Computed values

When Cr3Co3Ge2 in P-6m2 is calculated with MACE-MPA-0 (machine-learned potential), the shear modulus (Hill average) is 60.23 GPa, the Young's modulus (Hill average) is 161.7 GPa, the elastic constant C11 is 258.6 GPa, the elastic constant C12 is 148.1 GPa, the elastic constant C13 is 97.42 GPa and the elastic constant C33 is 337.9 GPa.